We ran DFT-PBEsol on hexagonal vanadium diboride (keeping the MnB2 lattice) and found that its mean nearest-neighbor separation is 1.899 Å and its average of the 12 shortest interatomic distances from the V site is 2.247 Å. We ran DFT (r2SCAN) on Nb3B4 [Immm] (+2.4% biaxial strain parallel to (010), zero out-of-plane strain) and found that its mean nearest-neighbor separation is 2.106 Å, its shortest Nb–neighbor distance in the first coordination shell is 2.397 Å and its d_max from Nb to its first coordination shell is 2.653 Å. When Sr3Sc2O6 [I4/mmm] (applied [100]–[001] shear of +4.5%) is calculated with DFT (r2SCAN), the mean nearest-neighbor separation is 2.137 Å, the shortest Sc–neighbor distance in the first coordination shell is 1.959 Å and the d_max from Sc to its first coordination shell is 2.078 Å. We ran DFT (r2SCAN) on BaNbAs2 [R-3m] (keeping the BaNbP2 lattice) and found that its mean nearest-neighbor separation is 2.739 Å and its average of the 3 shortest interatomic distances from the As site is 2.623 Å. We ran DFT (r2SCAN) on Sn3Zn3SeTe5 [P2/m] (keeping the Pb3Zn3SeTe5 lattice) and found that its mean nearest-neighbor separation is 2.896 Å and its average of the 6 shortest interatomic distances from the Sn site is 3.135 Å. When Pb3SeO6 [R-3] (on the lattice of Ba3SeO6) is calculated with hybrid DFT (HSE06), the mean nearest-neighbor separation is 2.051 Å and the mean first-shell distance at the Pb site is 2.802 Å. When CuSn2As3 [Cc] (applied [100]–[010] shear of +3%) is calculated with DFT (r2SCAN), the mean nearest-neighbor separation is 2.458 Å, the shortest As–neighbor distance in the first coordination shell is 2.363 Å and the d_max from As to its first coordination shell is 2.675 Å. When GeSb3 [R-3m] (on the lattice of SnSb3) is calculated with DFT (r2SCAN), the mean nearest-neighbor separation is 2.783 Å and the average of the 6 shortest interatomic distances from the Ge site is 3.152 Å. We ran DFT (r2SCAN) on CoAg2Sn4 [C2/m] (keeping the PdAg2Sn4 lattice) and found that its mean nearest-neighbor separation is 2.683 Å and its average of the 8 shortest interatomic distances from the Co site is 2.687 Å. We ran DFT-PBEsol on cubic perovskite barium bismuthate (external pressure of 3 GPa) (remark: doubtful: the cells may differ in a second way, such as a distortion that only some of them made, so their differences needn't come from the stated change) and found that its mean nearest-neighbor separation is 2.338 Å, its shortest Bi–neighbor distance in the first coordination shell is 2.155 Å and its d_max from Bi to its first coordination shell is 2.174 Å. When CaN6 [Fddd] (-3.6% biaxial strain parallel to (100), zero out-of-plane strain) is calculated with hybrid DFT (HSE06), the mean nearest-neighbor separation is 1.352 Å, the shortest Ca–neighbor distance in the first coordination shell is 2.463 Å and the d_max from Ca to its first coordination shell is 2.574 Å. We ran DFT (r2SCAN) on SrCu [R-3m] (+1.5% biaxial strain in the (0001) plane, other dimensions held) and found that its mean nearest-neighbor separation is 2.860 Å, its shortest Sr–neighbor distance in the first coordination shell is 3.205 Å and its d_max from Sr to its first coordination shell is 3.212 Å. We ran rVV10 on C8H14O4 [P1] (+1% biaxial strain in the (010) plane, other dimensions held) and found that its mean nearest-neighbor separation is 1.104 Å, its shortest C–neighbor distance in the first coordination shell is 1.098 Å and its d_max from C to its first coordination shell is 1.543 Å. When FePtPd2 [P3m1] (tetrahedral spin order) is calculated with DFT-PBEsol, the mean nearest-neighbor separation is 2.623 Å. We ran DFT (r2SCAN) on Y3Lu3Ta2O14 [C2] (applied [010]–[001] shear of +3.6%) and found that its mean nearest-neighbor separation is 2.083 Å, its shortest O–neighbor distance in the first coordination shell is 1.920 Å and its d_max from O to its first coordination shell is 2.395 Å. When Pt2Cu3Ga2 [R3m] (keeping the Pt2Cu3Al2 lattice) is calculated with DFT (r2SCAN), the mean nearest-neighbor separation is 2.590 Å and the average of the 12 shortest interatomic distances from the Ga site is 2.676 Å. We ran DFT-PBEsol on Cd3Pb4S3Se4 [R3m] (keeping the Mg3Pb4S3Se4 lattice) and found that its mean nearest-neighbor separation is 2.832 Å and its average of the 6 shortest interatomic distances from the Cd site is 2.752 Å. When ordered SnW0.5Mo0.5Se4 [P3m1] (applied [0001]–[1-100] shear of +2.25%) is calculated with rev-vdW-DF2, the mean nearest-neighbor separation is 2.650 Å, the shortest Se–neighbor distance in the first coordination shell is 2.591 Å and the d_max from Se to its first coordination shell is 2.770 Å. When LiAl2IO6 [R3] (keeping the LiNi2IO6 lattice) is calculated with hybrid DFT (HSE06), the mean nearest-neighbor separation is 1.886 Å and the average of the 6 shortest interatomic distances from the Al site is 1.960 Å. When a 2D slab of Sn2GeSe6 (under an in-plane biaxial strain of -1%) is calculated with DFT (r2SCAN), the mean nearest-neighbor separation is 2.624 Å, the distance between the outermost atomic planes is 3.222 Å, the shortest Sn–neighbor distance in the first coordination shell is 2.679 Å and the d_max from Sn to its first coordination shell is 2.714 Å. We ran DFT (r2SCAN) on TiPdGe [Pnma] (+1% uniaxial strain along [001], other dimensions held) and found that its mean nearest-neighbor separation is 2.536 Å, its shortest Ti–neighbor distance in the first coordination shell is 2.661 Å and its d_max from Ti to its first coordination shell is 3.418 Å. When PbNb2S6 [P-31m] (keeping the PbRu2S6 lattice) is calculated with DFT (r2SCAN), the mean nearest-neighbor separation is 2.430 Å and the average of the 6 shortest interatomic distances from the Nb site is 2.402 Å. When AgMnF3 [Pm-3m] (keeping the AgZnF3 lattice) is calculated with DFT (r2SCAN), the mean nearest-neighbor separation is 2.161 Å and the average of the 6 shortest interatomic distances from the Mn site is 1.995 Å. We ran DFT (r2SCAN) on Mo4Co2NiAg [Pmm2] (keeping the Mo4Co2CuNi lattice) and found that its mean nearest-neighbor separation is 2.563 Å and its average of the 12 shortest interatomic distances from the Ag site is 2.683 Å. We ran r2SCAN+rVV10 on nickel thiophosphate (NiPS3) [C2/m] (uniaxially strained by +3% along [100], zero transverse strain) and found that its mean nearest-neighbor separation is 2.120 Å, its shortest Ni–neighbor distance in the first coordination shell is 2.447 Å and its d_max from Ni to its first coordination shell is 2.488 Å. When ScRu2BP [Cmcm] (keeping the YRu2BP lattice) is calculated with DFT-PBEsol, the mean nearest-neighbor separation is 2.156 Å and the average of the 4 shortest interatomic distances from the Sc site is 2.636 Å. We ran DFT-PBEsol on Ba2CN2Cl2 [C2/m] (keeping the Eu2CN2Cl2 lattice) and found that its mean nearest-neighbor separation is 2.077 Å and its average of the 3 shortest interatomic distances from the Ba site is 2.583 Å. When Cu4NiSn [C2] (keeping the Cu4AuSn lattice) is calculated with DFT (r2SCAN), the mean nearest-neighbor separation is 2.643 Å and the average of the 12 shortest interatomic distances from the Ni site is 2.718 Å. We ran DFT (r2SCAN) on BaBiPS4 [C2/m] (keeping the BaBiBS4 lattice) and found that its mean nearest-neighbor separation is 2.301 Å and its average of the 3 shortest interatomic distances from the P site is 2.010 Å. When M'-type erbium tantalate (keeping the ScTaO4 lattice) is calculated with DFT-PBEsol, the mean nearest-neighbor separation is 1.941 Å and the average of the 6 shortest interatomic distances from the Er site is 2.222 Å. We ran DFT-PBEsol on In2Ga2P3Sb [Cm] (+3% biaxial strain in the (010) plane, other dimensions held) and found that its mean nearest-neighbor separation is 2.517 Å, its shortest In–neighbor distance in the first coordination shell is 2.538 Å and its d_max from In to its first coordination shell is 2.769 Å. We ran DFT (r2SCAN) on ZnSiAs2 [I-42d] (on the lattice of SnSiAs2) and found that its mean nearest-neighbor separation is 2.546 Å and its average of the 4 shortest interatomic distances from the Zn site is 2.804 Å.